DFT results

Compound, Case, Theory, Remark, Result
CuCl₂(001), "reaction Cu(NMe2)* + Cl* + HNMe2(g) → Cu(NMe2)2* + HCl(g) at a top Cu atom (originally bonded to 4 Cl), 1.67 nm² cell", HSE06-D3(BJ)//r2SCAN+rVV10, not checked against measurements; a lower magnetic state may exist; a state may be metastable; another spin state is close in energy; its electronic state is in doubt, ΔE_uptake of the ligand 1.17 eV
N_O in amorphous Ga-Zn oxide (Ga:Zn = 2:1), "mean over sites, Fermi level at the conduction band minimum, against ½N2 and ½O2", DD-PBE0, "a learned potential made the glass; not checked against measurements, and a related check on crystals missed; a single hole may be bound too weakly", "defect formation energy, q = 0 4.62 eV"
adsorbate-free Cu (111) facet, "O atom (in C5O5W; bonded to C; one of 5 alike) of the adsorbed product of the step W(CO)6 → W(CO)5* + CO*, coverage 1.14 per nm²", PBEsol ΔSCF on r2SCAN+rVV10 geometries, "its lab check passed, but had no case like this; the product may have lower forms", "O 1s BE (vs. E_F, one-point calibration to experiment) 532.30 eV"
Si-Ge bond breaking by H2O in the water-solvated Si(OH)₃-Ge(SiH₃)₃ cluster model of SiGe, "3 further explicit waters, in pure water, associative path", PBE0-D3(BJ)/SMD//B3LYP-D4, "this method missed its lab check; in ωB97M-V/SMD it lies below a neighboring minimum, so is no barrier from that side", "activation free energy from the separated reactants to the first transition state (Si–O bond formation) at 25 °C 58.5 kJ/mol; ΔG(TS3, H transfer) vs. separated reactants at 25 °C 24.2 kJ/mol"
hydroxylated wz-ZnO(0001) (5.6 μ-OH nm⁻²), "surface Zn atom (bonded to 3 O, and to N of the adsorbate; 1.2 Å below the adsorbate-free surface's top heavy atom) beside the adsorbed product of the step O-SnMe(NMe2)2* + H2O → O-SnMe(NMe2)(OH)* + HNMe2 (earlier: SnMe(NMe2)3 binds at O-H and loses NMe2 as HNMe2), coverage 0.92 per nm²", r2SCAN ΔSCF on r2SCAN+rVV10 geometries, "its lab check passed, but had no case like this; the slab has an unscreened polarization field; the product may have lower forms", final-state contribution to the Zn 2p3/2 core-level shift relative to the substrate peak -0.03 eV
reaction Cu(dmap)* + H* → Cu* + Hdmap* on Al/Cu-terminated η2-CuAl(001) (axes b < c < a), "Hdmap: 1-dimethylamino-2-propanol, dmap: 1-dimethylamino-2-propoxide", r2SCAN+rVV10//rev-vdW-DF2, "the same calculation in rev-vdW-DF2 missed its lab check; the saddle is only one stage's, and another may be higher; DFT didn't follow the whole path", "E_TS − E_IS, with the reactants adsorbed separately as the initial state 2.18 eV"
"hydrogenated amorphous silicon carbide (a-SiC:H, 42 at.% H, Si₄₀C₄₄H₆₀ cell)", "reaction Si-Si + HBr → Si-Br + H-Si of one molecule with one Si-Si bond, lowest found in a search over such bonds", rev-vdW-DF2 on r2SCAN+rVV10 geometries, the same calculation in r2SCAN+rVV10 missed its lab check on reaction energies; the glass is a bond-switching model, product-state energy with the free molecule plus empty glass as the zero of energy (negative = more stable) -0.32 eV
α-cristobalite SiO2(101) with 4.9 single silanols per nm², "band of the skeletal bend at C bonded to O and Ru (mixed with the skeletal bend at Ru bonded to seven C and O; skeletal bend at CH bonded to two C and Ru; the highest in wavenumber of 3 such; 2 modes per cell) at the reacting site before the step O-Ru(C5H5)(CO)2* + H2O → O-Ru(OH)(CO)2* + CpH (earlier: RuCpEt(CO)2 binds at O-H and loses Et as C2H6), 1.6 nm² cell", r2SCAN+rVV10, not checked against measurements, I_IR per cell (E ⊥ surface) 21 km/mol
Si dangling bond back-bonded to three O atoms near the interface of SiO₂ on Si₀.₅Ge₀.₅(001) strained to Si, "3.6 Å into the amorphous SiO2 from interface 2, total charge 0, reaction: Si-H → bare Si + H on a nearby anion", RPBE + transition-state theory with a kT/h prefactor, one path at one site in one model; the same calculation in HSE06 missed its lab check, "order of magnitude, log10(k/s⁻¹), of the forward rate with zero-point vibrational energy correction at 125 °C -29.9; order of magnitude, log10(k/s⁻¹), of the forward rate with zero-point vibrational energy correction at 400 °C -12.2; log10 of the backward rate constant in s⁻¹, including ZPE correction, at 125 °C -0.2; log10 of the backward rate constant in s⁻¹, including ZPE correction, at 400 °C 5.4"
interstitial H near the interface of SiO2 on relaxed Si0.75Ge0.25(001), "0.2 Å into the Si0.75Ge0.25 from interface 1, bonded to 2 Si at charge +1, bonded to 1 Si at charge -1", HSE06, one site in one model; this method missed its lab check, "isotropic Si-29 hyperfine coupling constant of the atom with the largest spin density, charge state 0 -350.9 MHz"
a 4-atom Nb cluster on bare AlN(10-10), "lowest form found, unreacted with the surface", rev-vdW-DF2, the same calculation in r2SCAN+rVV10 missed its lab check; the program warned about an electronic state; the flat form isn't level, "per-atom atomization energy of the supported cluster, to free atoms and the bare surface 5.61 eV"
Pca2_1 HfO₂ (010) slab in vacuum (6 cation layers), "polar axis c, 2×1 cell, bare, doped with 1 La for Hf and 1 interstitial H per 53 Å² cell, dopants in the second cation layer at the face with the higher vacuum level before doping", LDA on r2SCAN+rVV10 geometries, the same calculation in r2SCAN+rVV10 missed its lab check, segregation energy E_seg relative to the centre of the film (negative if favourable) -0.585 eV per La